{"compound": "HCl-treated amorphous InGaZnO4 (bare before treatment, 1.7 HCl/nm² adsorbed)", "system": "reaction HCl(g) → HCl(surface, split or whole), 1.16 nm² cell", "method": "r2SCAN+rVV10", "remark": "not checked against measurements; a rebuilt layer, which a real surface needn't reach; one patch of a glass that a learned potential made", "mean reaction energy (from zero up to this coverage) [eV]": -2.41, "mean reaction energy (from 0.9 per nm² up to this coverage) [eV]": -2.19}
{"compound": "Hf(OMe)4 adsorbed on Ru(0001), with a quarter layer of O in hcp hollows (2×2)", "system": "coverage 0.99 per nm², intact", "method": "r2SCAN+rVV10", "net Bader charge on the adsorbate [e]": 0.09, "work function change on adsorption [eV]": -0.80}
{"compound": "amorphous HfO2 with 6.7 OH per nm²", "system": "C atom (bonded to 2 H, O and C) of intact adsorbed SiMe3(OEt), coverage 0.84 per nm²", "method": "PBEsol ΔSCF on r2SCAN+rVV10 geometries", "remark": "not checked against measurements; one small patch, and a learned potential made the glass", "core-level C 1s binding-energy shift (relative to C bonded to 2 H, O and C in gaseous SiMe3(OEt)) [eV]": -1.02}
{"compound": "H-Si(110) surface with each top Si atom singly terminated", "system": "etch step F2(g) → F (on the site's neighbour H) + F (on the site's own Si), with the surface's Si-H parted, which frees HF (the first reaction of F2 near the Si-Si back bond of (*Si)(*SiH)2SiH), 1.25 nm² cell", "method": "r2SCAN+rVV10", "zero-point correction to the reaction energy (from the separated reactants to the product) [eV]": 0.07}
{"compound": "α-quartz SiO2(0001) surface with 9.7 geminal OH groups per nm²", "system": "etch step (*O)2SiF2 + CH2F2(g) → (*O)SiF3 + *OCH2F (CH2F2 breaking the Si-O back bond), 1.44 nm² cell", "method": "HSE06-D3(BJ)//r2SCAN+rVV10", "remark": "not checked against measurements", "adsorption energy before reaction (negative if bound) [eV]": -0.32, "reaction energy (from the separated reactants to the product) [eV]": 1.56, "reaction energy (from the separated reactants to the product, at the best site found) [eV]": 0.67}
{"compound": "wurtzite GaN", "space_group": "P63mc", "system": "Mn on Ga's site, net spin 2 μB at charge +2 and 3 μB at charge +1", "method": "hybrid DFT (HSE06)", "transition level above valence band (+2/+1) [eV]": 0.46, "transition level below conduction band (+2/+1) [eV]": 2.76}
{"compound": "Cl2 adsorbed on the clean Cu(111) surface", "system": "coverage 1.14 per nm², reacted: split into 2 × Cl (on Cu), 1 Cl-Cl bond opened", "method": "rev-vdW-DF2", "shortest bond from adsorbate Cl to surface Cu [Å]": 2.37}
{"compound": "bond scission of adsorbed MoO2I2 that gives MoOI2* and O* on molybdenum (321)", "method": "rev-vdW-DF2", "remark": "this method missed its lab check; it probably has a faster way to split; further bonds break past the saddle", "activation barrier from the adsorbed reactant [eV]": 0.19, "energy of the transition state relative to the gas-phase reactant [eV]": -6.87}